compound  system  theory  remark  ΔG of adsorption at 200 °C and a pressure of 10 Pa, harmonic adsorbate model [eV]  ΔG of adsorption at 300 °C and a pressure of 10 Pa, harmonic adsorbate model [eV]  ΔG of adsorption at 400 °C and a pressure of 10 Pa, harmonic adsorbate model [eV]
Ru(chd)(CO)3 adsorbed on Al/Ru-terminated RuAl(110)  chd: 1,3-cyclohexadiene  optB88-vdW//rev-vdW-DF2  the same calculation in rev-vdW-DF2 missed its lab check on binding energies  -1.94  -1.60  -1.27